{"compound": "LuAgOS", "space_group": "No. 67", "method": "r2SCAN+D3(BJ)", "m_e* [m_0]": 0.88}
{"compound": "Ga4PAsSb2", "space_group": "Pmm2", "system": "-1.5% uniaxial strain along [010]", "method": "hybrid DFT (HSE06)", "lattice parameter along the a axis [angstrom]": 4.142, "lattice constant b [angstrom]": 8.160, "lattice parameter c [angstrom]": 5.894, "mass density [g/cm³]": 5.237, "mean NN distance [angstrom]": 2.478, "shortest As nearest-neighbour distance [angstrom]": 2.491}
{"compound": "Pt3Cu", "space_group": "No. 139", "system": "keeping the Co3Cu lattice", "method": "EAM (force field)", "remark": "without LO-TO splitting", "highest Γ-point phonon frequency [cm⁻¹]": 279}
{"compound": "TlAsS2", "space_group": "No. 160", "method": "hybrid DFT (HSE06)", "formation energy [eV/atom]": -0.1}
{"compound": "TaWNb2C4", "space_group": "No. 25", "method": "DFT (PBEsol)", "electrical resistivity at 300 K [μΩ·cm]": 50}
{"compound": "La2Al2S", "space_group": "No. 12", "method": "hybrid DFT (HSE06)", "density of states within about 0.4 eV of the Fermi energy [states/eV per atom]": 0.297, "highest Gamma-point phonon wavenumber of the calculated cell [cm⁻¹]": 418.6}
{"compound": "Ti4IrZn3", "space_group": "No. 123", "method": "hybrid DFT (HSE06)", "B_0 [GPa]": 151}
{"compound": "TiNbCoSi2", "space_group": "No. 119", "method": "WC", "calculated band gap [eV]": 0.0}